underdense amorphous InGaZnO₄ of density 4.75 g/cm³, Ga atom (bonded to 4 O; 3.75 Å from the defect) at an O vacancy holding one H (charge +1; as H on metal; the missing O was bonded to 2 In and 1 Ga; nearest metals Ga at 1.8 Å, In at 2.3 Å, In at 2.4 Å, Ga at 3.3 Å and Zn at 3.4 Å) | r2SCAN meta-GGA (remark: not checked against measurements; a learned potential made the glass; without the cell's charged background, about 0.2 eV higher per unit of positive charge; with the core hole its sign may differ) | initial-state contribution to the Ga 1s binding energy shift from the average over Ga atoms in the defect-free film 0.58 eV | defect-induced initial-state shift in the Ga 1s binding energy of the same atom -0.01 eV